Simulation summary

* Cs2S2 (Immm): G0W0@r²SCAN calculated minimum direct gap minus fundamental gap from G0W0, excluding exciton binding 0.20 eV
* Sc4(SO4)5(S2O3) (P1): G0W0@r²SCAN calculated minimum direct gap minus fundamental gap from G0W0, excluding exciton binding 0.01 eV
* Na3PSe2S2 (P2_12_12): G0W0@r²SCAN calculated minimum direct gap minus fundamental gap from G0W0, excluding exciton binding 0.00 eV
* LiB3O5 (LBO) (Pna2_1): G0W0@r²SCAN calculated minimum direct gap minus fundamental gap from G0W0, excluding exciton binding 0.00 eV
* Rb2SbBrCl4 (Cm): G0W0@r²SCAN calculated minimum direct gap minus fundamental gap from G0W0, excluding exciton binding 0.26 eV
* Sr2BN2Cl (Pnma): G0W0@r²SCAN calculated minimum direct gap minus fundamental gap from G0W0, excluding exciton binding 0.18 eV
* CsK2Ho(PO4)2 (P-3m1): G0W0@r²SCAN (remark: 4f levels left out) calculated minimum direct gap minus fundamental gap from G0W0, excluding exciton binding 0.16 eV
* K4SBr2 (R-3m): G0W0@r²SCAN calculated minimum direct gap minus fundamental gap from G0W0, excluding exciton binding 0.02 eV
* Rb2AgInBr6 (I4/m): G0W0@r²SCAN calculated minimum direct gap minus fundamental gap from G0W0, excluding exciton binding 0.00 eV
* LiScO2 (lithium scandium oxide) (I4_1/amd): G0W0@r²SCAN calculated minimum direct gap minus fundamental gap from G0W0, excluding exciton binding 0.00 eV
* Ca2SiB2O7 (C2/c): G0W0@r²SCAN calculated minimum direct gap minus fundamental gap from G0W0, excluding exciton binding 0.13 eV
* α-BBO (barium metaborate): G0W0@r²SCAN calculated minimum direct gap minus fundamental gap from G0W0, excluding exciton binding 0.10 eV
* Ca10O(PO4)6 (P-6): G0W0@r²SCAN calculated minimum direct gap minus fundamental gap from G0W0, excluding exciton binding 0.00 eV
* KHSO5·H2O (C2/c): G0W0@r²SCAN calculated minimum direct gap minus fundamental gap from G0W0, excluding exciton binding 0.00 eV
* cristobalite-like boron orthophosphate: G0W0@r²SCAN calculated minimum direct gap minus fundamental gap from G0W0, excluding exciton binding 0.27 eV
* K3Ho(PO4)2 (P2_1/m): G0W0@r²SCAN (remark: 4f levels left out) calculated minimum direct gap minus fundamental gap from G0W0, excluding exciton binding 0.06 eV
* Na3Mg2PBr4 (R-3m): G0W0@r²SCAN calculated minimum direct gap minus fundamental gap from G0W0, excluding exciton binding 0.15 eV
* MgGaSe2Br (P3m1): G0W0@r²SCAN calculated minimum direct gap minus fundamental gap from G0W0, excluding exciton binding 0.00 eV
* barite-type anhydrous calcium sulfate (Pnma): G0W0@r²SCAN calculated minimum direct gap minus fundamental gap from G0W0, excluding exciton binding 0.03 eV
* Sr2H3Cl (P-3m1): G0W0@r²SCAN calculated minimum direct gap minus fundamental gap from G0W0, excluding exciton binding 0.00 eV
* SrTh2O2N2 (R-3m): G0W0@r²SCAN calculated minimum direct gap minus fundamental gap from G0W0, excluding exciton binding 0.41 eV
* K3Ta(O2)4 (I-42m): G0W0@r²SCAN calculated minimum direct gap minus fundamental gap from G0W0, excluding exciton binding 0.17 eV
* Cs2HBr (Pmma): G0W0@r²SCAN calculated minimum direct gap minus fundamental gap from G0W0, excluding exciton binding 0.03 eV
* ScHBr2 (P63/mmc): G0W0@r²SCAN calculated minimum direct gap minus fundamental gap from G0W0, excluding exciton binding 0.18 eV
* sulvanite Cu3NbS4 (P-43m): G0W0@r²SCAN calculated minimum direct gap minus fundamental gap from G0W0, excluding exciton binding 0.39 eV
* KAlF4 (P4/mbm): G0W0@r²SCAN calculated minimum direct gap minus fundamental gap from G0W0, excluding exciton binding 0.03 eV
* NaBaTeF (P4/nmm): G0W0@r²SCAN calculated minimum direct gap minus fundamental gap from G0W0, excluding exciton binding 0.00 eV
* NaGeCl3 (R-3): G0W0@r²SCAN calculated minimum direct gap minus fundamental gap from G0W0, excluding exciton binding 0.00 eV
* zinc-blende magnesium selenide: G0W0@r²SCAN calculated minimum direct gap minus fundamental gap from G0W0, excluding exciton binding 0.00 eV
* CsPH2 (P2_1/m): G0W0@r²SCAN calculated minimum direct gap minus fundamental gap from G0W0, excluding exciton binding 0.00 eV
* scheelite-type barium molybdate(VI) (I4_1/a): G0W0@r²SCAN calculated minimum direct gap minus fundamental gap from G0W0, excluding exciton binding 0.00 eV
* KVMoO6 (Pnma): G0W0@r²SCAN calculated minimum direct gap minus fundamental gap from G0W0, excluding exciton binding 0.02 eV